Computed values

At the r²SCAN level, antipolar orthorhombic (Pbca) HfO2 with Y on 12.5% of the cation sites and compensating vacancies on 3.12% of the O sites, with the dopants filling adjacent cation planes in turn, normal to the polar phase's b axis (stress-free, Hf28Y4O62 cell) (remark: not checked against measurements) shows an E − E_Pca2_1 of 1.3 meV per formula unit.